one additional B atom incorporated in an amorphous Ti₆₀Ni₄₀ matrix, in one cell, at the highest saddle of the easiest endless path, with nearby atoms Ni 1.88, Ni 1.93, Ti 2.17, Ti 2.23, Ti 2.25, Ti 2.41 Å away, without zero-point energy
functional: RPBE on rescaled r2SCAN geometries
remark: not checked against measurements; the chain of hops may not join up in DFT; a learned potential made the glass
activation energy of permeation per atom, relative to α-rhombohedral B: 0.35 eV

one additional C atom incorporated in an amorphous Al₆₀Ti₄₀ matrix, in one cell, at the highest saddle of the easiest endless path, with nearby atoms Al 1.99, Ti 2.01, Ti 2.02, Al 2.03 Å away, without zero-point energy
functional: RPBE on rescaled r2SCAN geometries
remark: not checked against measurements; for H in metallic glasses such barriers are mostly above the measured ones; a learned potential made the glass
activation energy for permeation per atom, referenced to carbon in diamond: 0.80 eV
diffusion activation energy: 1.76 eV

one additional F atom incorporated in an amorphous Ti₄₇N₃₃O₂₀ matrix, mean over cells, without zero-point energy
functional: RPBE on rescaled r2SCAN geometries
remark: not checked against measurements; the glass itself settled at a saddle, which makes this unsure; a cell of the glass isn't fully settled; the settled glass's own saddles weren't calculated, which makes the barrier unsure; for H in metallic glasses such barriers are mostly above the measured ones; a learned potential made the glass
permeation activation energy (per atom, referenced to gas-phase F₂): -1.90 eV

one additional O atom incorporated in an amorphous Pd₈₀Si₂₀ matrix, mean over cells, without zero-point energy
functional: PBEsol on rescaled r2SCAN geometries
remark: not checked against measurements; for H in metallic glasses such barriers are mostly above the measured ones; a learned potential made the glass
permeation activation energy (per atom, referenced to gas-phase triplet O₂): 0.56 eV
diffusion activation energy: 1.23 eV

one additional F atom incorporated in an amorphous Ru₈₀P₂₀ matrix, mean over cells, without zero-point energy
functional: RPBE on rescaled r2SCAN geometries
remark: not checked against measurements; leaves out a cell with no converged saddle; for H in metallic glasses such barriers are mostly above the measured ones; a learned potential made the glass
permeation activation energy (per atom, referenced to gas-phase F₂): 1.36 eV

one additional B atom incorporated in an amorphous Ta₃₆Si₁₄N₅₀ matrix, mean over cells, without zero-point energy
functional: PBEsol on rescaled r2SCAN geometries
remark: not checked against measurements; the glass itself settled at a saddle, which makes this unsure; for H in metallic glasses such barriers are mostly above the measured ones; a learned potential made the glass
activation energy of permeation per atom, relative to α-rhombohedral B: 1.98 eV

one additional C atom incorporated in an amorphous Ti₄₂C₁₇N₄₁ matrix, mean over cells, without zero-point energy
functional: DFT-r2SCAN
remark: not checked against measurements; an unconverged hop may be higher; the glass itself settled at a saddle, which makes this unsure; one hop may have a higher saddle; exchange with the host's own atoms wasn't searched, and may be easier; for H in metallic glasses such barriers are mostly above the measured ones; a learned potential made the glass
activation energy for permeation per atom, referenced to carbon in diamond: 3.26 eV

one additional N atom incorporated in an amorphous TiN matrix, in one cell, at the highest saddle of the easiest endless path, with nearby atoms N 1.40, Ti 2.01, Ti 2.04, Ti 2.54 Å away, without zero-point energy
functional: DFT-r2SCAN
remark: not checked against measurements; exchange with the host's own atoms wasn't searched, and may be easier; for H in metallic glasses such barriers are mostly above the measured ones; a learned potential made the glass
permeation activation energy (per atom, referenced to gas-phase N₂): 1.55 eV
diffusion activation energy: 3.91 eV

an extra Cl atom in amorphous TiN, in one cell, at the highest saddle of the easiest endless path, with nearby atoms Ti 2.34, Ti 2.39, Ti 2.44, N 2.55, N 2.60, Ti 2.62, N 2.68, Ti 2.97 Å away, without zero-point energy
functional: PBEsol on rescaled r2SCAN geometries
remark: not checked against measurements; one hop may have a higher saddle; an unconverged hop may be higher; for H in metallic glasses such barriers are mostly above the measured ones; a learned potential made the glass
permeation activation energy (per atom, referenced to gas-phase Cl₂): 1.84 eV

an extra H atom in amorphous Ti47N33O20, in one cell, at the highest saddle of the easiest endless path, with nearby atoms O 1.24, N 1.37, Ti 2.08, Ti 2.33 Å away, without zero-point energy
functional: RPBE on rescaled r2SCAN geometries
remark: not checked against measurements; for H in metallic glasses such barriers are mostly above the measured ones; a learned potential made the glass
permeation activation energy (per atom, referenced to gas-phase H₂): 1.36 eV
diffusion activation energy: 1.61 eV

an extra B atom in amorphous WN, mean over cells, without zero-point energy
functional: RPBE on rescaled r2SCAN geometries
remark: not checked against measurements; one hop may have a higher saddle; an unconverged hop may be higher; for H in metallic glasses such barriers are mostly above the measured ones; a learned potential made the glass
activation energy of permeation per atom, relative to α-rhombohedral B: 1.98 eV

one additional H atom incorporated in an amorphous W₄N matrix, in one cell, at the highest saddle of the easiest endless path, with nearby atoms W 1.85, W 1.87, W 1.88 Å away, without zero-point energy
functional: PBEsol on rescaled r2SCAN geometries
remark: not checked against measurements; for H in metallic glasses such barriers are mostly above the measured ones; a learned potential made the glass
permeation activation energy (per atom, referenced to gas-phase H₂): 0.40 eV
diffusion activation energy: 0.84 eV